Computed values

| Compound | Case | Method | Remark | Normal component of the electric field within the film (negative if directed against the polarisation) [MV/cm] |
|---|---|---|---|---|
| tetragonal P4mm PbTiO3(001) ferroelectric capacitor with Pt(001) electrodes under short-circuit boundary conditions | TiO2-terminated film of 17 cation planes under -2% biaxial strain, fcc Pt electrodes coherently strained to the film, sharp interfaces, monodomain | LDA on r2SCAN+rVV10 geometries | not checked against measurements | 0.7 |
| tetragonal P4mm BaTiO3(001) ferroelectric capacitor with Al(001) electrodes under short-circuit boundary conditions | 16 cation planes thick, ending in TiO2 below and BaO above, fcc Al strained to fit the film, abrupt single-domain model, polarized toward the top interface, polarity named as it started | PBEsol on r2SCAN+rVV10 geometries | not checked against measurements; the film lost most of its polarization as it relaxed; an electrode reconstructed; carriers spilled into the film in r2SCAN+rVV10, so barriers and fields reflect a pinned band edge, not the interface; rough, as the potential in the film isn't linear | -1.3 |
| shorted SrRuO3(001)/BaTiO3(001)/SrRuO3(001) MFM stack (tetragonal P4mm ferroelectric, RuO2 electrode termination) | BaO-terminated film of 25 cation planes, cubic perovskite SrRuO3 electrodes coherently strained to the film, sharp interfaces, monodomain | LDA on r2SCAN+rVV10 geometries | not checked against measurements; sensitive to spin; a band edge is near the Fermi level in r2SCAN+rVV10, so carriers may spill into the film | -1.7 |
| shorted metal-ferroelectric-metal structure of Pca2_1 Hf0.5Zr0.5O2(001) with W(110) as top and bottom electrodes | 8 cation planes thick, ordered alloy, bcc W strained to fit the film, abrupt single-domain model, polarization counted from cubic fluorite, with Nb in place of all the outermost cations and 1/2 O added for each outermost cation at its top interface, polarized toward the top interface | RPBE on r2SCAN+rVV10 geometries | not checked against measurements | -0.1 |
| shorted metal-ferroelectric-metal structure of Pca2_1 Hf0.5Zr0.5O2(111) with Ru(0001) as top and bottom electrodes | 6 cation planes thick, ordered alloy, hcp Ru strained to fit the film, abrupt single-domain model, polarization counted from cubic fluorite, with 1 O added for each outermost cation at its top interface, polarized away from the top interface | LDA on r2SCAN+rVV10 geometries | not checked against measurements | -3.3 |
| shorted metal-ferroelectric-metal structure of Pca2_1 ZrO2(001) with Rh(111) as top and bottom electrodes | t_FE = 8 cation layers, Rh (fcc) strained to the FE, abrupt interfaces, single domain, P referenced to Fm-3m fluorite | RPBE on r2SCAN+rVV10 geometries | not checked against measurements | 2.0 |
| Pt(111)/wz-AlN(0001)/Pt(111) heterostructure under short-circuit conditions | 12 cation layers, fcc platinum pseudomorphic to the film, single ferroelectric domain, abrupt junctions | TASK on r2SCAN+rVV10 geometries | not checked against measurements; an electrode reconstructed | -0.2 |
| shorted metal-ferroelectric-metal structure of Pca2_1 Hf0.5Zr0.5O2(001) with Mo(110) as top and bottom electrodes | 8 cation planes thick, ordered alloy, bcc Mo strained to fit the film, abrupt single-domain model, polarization counted from cubic fluorite, with W in place of all the outermost cations and 1 O added for each outermost cation at its top interface, polarized toward the top interface | r2SCAN+rVV10 | not checked against measurements | -1.5 |